DFT results

compound  system  theory  remark  initial-state chemical shift of the Ga 1s binding energy from its mean in the defect-free film [eV]  defect-induced initial-state shift in the Ga 1s binding energy of the same atom [eV]
a-Ga$_{2}$O$_{3}$  Ga atom (bonded to 4 O; to 5 O without the defect; 2.54 Å from the defect) at an O vacancy holding one H (charge +1; as H on metal; the missing O was bonded to 3 Ga; nearest metals Ga at 1.7 Å, Ga at 1.9 Å, Ga at 2.5 Å, Ga at 3.1 Å and Ga at 3.5 Å)  r2SCAN meta-GGA  not checked against measurements; a learned potential made the glass; without the cell's charged background, about 0.2 eV higher per unit of positive charge; with the core hole its sign may differ  0.95  0.76
non-crystalline In–Ga–Zn oxide with [In]:[Ga]:[Zn] = 3:1:2  Ga atom (bonded to 4 O; 3.20 Å from the defect) at interstitial H (charge -1; as H on metal; nearest metals Zn at 1.7 Å, Ga at 1.8 Å, In at 2.6 Å, Ga at 3.2 Å and Zn at 3.2 Å)  r2SCAN meta-GGA  not checked against measurements; a learned potential made the glass; usually not the lowest form at this charge; without the cell's charged background, about 0.2 eV higher per unit of positive charge; with the core hole its sign may differ  -0.57  -0.18
amorphous InGaZnO$_{4}$ quenched at 270 K/ps  Ga atom (bonded to 4 O; 3.69 Å from the defect) at interstitial H (charge -1; as H on metal; nearest metals Zn at 1.6 Å, Zn at 1.8 Å, In at 2.7 Å, Zn at 3.2 Å and Zn at 3.6 Å)  r2SCAN meta-GGA  not checked against measurements; a learned potential made the glass; the structure isn't a minimum in HSE06; usually not the lowest form at this charge; without the cell's charged background, about 0.2 eV higher per unit of positive charge; with the core hole its sign may differ  -0.56  -0.28
amorphous Ga-Zn-O with Ga:Zn = 5:1  Ga atom (with a share of the trapped electrons; neighbours O at 1.86, 1.90 and 1.93 Å; nearest metal Ga at 2.80 Å; 1.54 Å from the defect) at an O vacancy (charge 0; the missing O was bonded to 2 Ga and 2 Zn; nearest metals Ga at 1.5 Å, Ga at 1.7 Å, Zn at 2.5 Å, Zn at 2.6 Å and Ga at 3.3 Å)  r2SCAN meta-GGA  not checked against measurements; a learned potential made the glass; with the core hole its sign may differ  0.58  0.29
amorphous In-Ga-Zn oxide (In:Ga:Zn = 2:2:1)  Ga atom (bonded to 4 O; 2.91 Å from the defect) at interstitial H (charge -1; as a hydroxyl; nearest metals Ga at 2.4 Å, Zn at 2.6 Å, Zn at 2.6 Å, In at 2.8 Å and Ga at 2.9 Å)  r2SCAN meta-GGA  not checked against measurements; a learned potential made the glass; it may ionize in a larger cell; metals trap two of the electrons, and in HSE06 such forms are almost never as stable as charge +1; without the cell's charged background, about 0.2 eV higher per unit of positive charge; with the core hole its sign may differ  0.00  -0.04
non-crystalline In–Ga–Zn oxide with [In]:[Ga]:[Zn] = 1:3:2  Ga atom (bonded to 4 O; 3.94 Å from the defect) at interstitial H (charge -1; as H on metal; nearest metals Ga at 1.5 Å, Zn at 2.6 Å, Ga at 3.0 Å, Ga at 3.0 Å and Ga at 3.1 Å)  r2SCAN meta-GGA  not checked against measurements; a learned potential made the glass; usually not the lowest form at this charge; without the cell's charged background, about 0.2 eV higher per unit of positive charge; with the core hole its sign may differ  -0.10  0.05
amorphous Ga-Zn-O with Ga:Zn = 1:2  Ga atom (bonded to 4 O; 3.67 Å from the defect) (the lower in shift of 2 such) at an O vacancy holding one H (charge -1; as H on metal; the missing O was bonded to 2 Ga and 2 Zn; nearest metals Ga at 1.8 Å, Zn at 2.6 Å, Zn at 2.8 Å, Zn at 3.3 Å and Zn at 3.4 Å)  r2SCAN meta-GGA  not checked against measurements; a learned potential made the glass; metals trap two of the electrons, and in HSE06 such forms are almost never as stable as charge +1; includes a lasting rearrangement of the glass; without the cell's charged background, about 0.2 eV higher per unit of positive charge; with the core hole its sign may differ  -0.10  -0.16
amorphous In-Ga-O with In:Ga = 1:2  Ga atom (bonded to 6 O; 3.91 Å from the defect) at an O vacancy holding one H (charge -1; as H on metal; the missing O was bonded to 1 In and 3 Ga; nearest metals In at 2.0 Å, Ga at 2.1 Å, Ga at 2.2 Å, Ga at 2.4 Å and Ga at 3.2 Å)  r2SCAN meta-GGA  not checked against measurements; a learned potential made the glass; metals trap two of the electrons, and in HSE06 such forms are almost never as stable as charge +1; without the cell's charged background, about 0.2 eV higher per unit of positive charge; with the core hole its sign may differ  -0.30  0.08
amorphous In-Ga-O with In:Ga = 1:5  Ga atom (bonded to 4 O; 3.66 Å from the defect) at an O vacancy holding one H (charge +1; as H on metal; the missing O was bonded to 3 Ga; nearest metals Ga at 1.8 Å, Ga at 2.2 Å, Ga at 2.3 Å, Ga at 2.8 Å and Ga at 3.4 Å)  r2SCAN meta-GGA  not checked against measurements; a learned potential made the glass; without the cell's charged background, about 0.2 eV higher per unit of positive charge; with the core hole its sign may differ  -0.08  0.13
amorphous In-Ga-O with In:Ga = 1:1  Ga atom (bonded to 4 O; 3.57 Å from the defect) at an O vacancy (charge +2; the missing O was bonded to 2 In and 1 Ga; nearest metals In at 2.1 Å, In at 2.7 Å, Ga at 3.0 Å, Ga at 3.1 Å and Ga at 3.2 Å)  r2SCAN meta-GGA  not checked against measurements; a learned potential made the glass; includes a lasting rearrangement of the glass; without the cell's charged background, about 0.2 eV higher per unit of positive charge; with the core hole its sign may differ  -0.08  -0.23
non-crystalline In–Ga–Zn oxide with [In]:[Ga]:[Zn] = 2:1:2  Ga atom (neighbours O at 1.84, 1.85, 1.88 and 1.90 Å; nearest metal Zn at 2.89 Å; 3.3 Å from the defect) at an O vacancy (charge +2; the missing O was bonded to 2 In, 1 Ga and 1 Zn; nearest metals Zn at 1.9 Å, Ga at 2.0 Å, In at 2.4 Å, In at 2.6 Å and Ga at 3.3 Å)  r2SCAN meta-GGA  not checked against measurements; a learned potential made the glass; without the cell's charged background, about 0.2 eV higher per unit of positive charge; with the core hole its sign may differ  0.39  0.65
amorphous In-Ga-Zn oxide (In:Ga:Zn = 1:2:1)  Ga atom (bonded to 4 O; 3.79 Å from the defect) at an O vacancy holding one H (charge -1; as H on metal; the missing O was bonded to 3 Ga; nearest metals Ga at 1.4 Å, Zn at 2.0 Å, Ga at 2.3 Å, Zn at 3.0 Å and Ga at 3.2 Å)  r2SCAN meta-GGA  not checked against measurements; a learned potential made the glass; metals trap two of the electrons, and in HSE06 such forms are almost never as stable as charge +1; without the cell's charged background, about 0.2 eV higher per unit of positive charge; with the core hole its sign may differ  -0.04  0.11
non-crystalline In–Ga–Zn oxide with [In]:[Ga]:[Zn] = 5:1:6  Ga atom (bonded to 4 O; 2.74 Å from the defect) at interstitial H (charge -1; as a hydroxyl; nearest metals Zn at 2.3 Å, Zn at 2.3 Å, Zn at 2.5 Å, In at 2.6 Å and Ga at 2.7 Å)  r2SCAN meta-GGA  not checked against measurements; a learned potential made the glass; it may ionize in a larger cell; metals trap two of the electrons, and in HSE06 such forms are almost never as stable as charge +1; includes a lasting rearrangement of the glass; without the cell's charged background, about 0.2 eV higher per unit of positive charge; with the core hole its sign may differ  -0.28  -0.12
amorphous In-Ga-Zn oxide (In:Ga:Zn = 1:4:1)  Ga atom (bonded to 5 O; 3.99 Å from the defect) at interstitial H (charge +1; as a hydroxyl; nearest metals Ga at 2.3 Å, Zn at 2.5 Å, Ga at 2.5 Å, Ga at 2.5 Å and Zn at 2.8 Å)  r2SCAN meta-GGA  not checked against measurements; a learned potential made the glass; without the cell's charged background, about 0.2 eV higher per unit of positive charge; with the core hole its sign may differ  0.20  0.08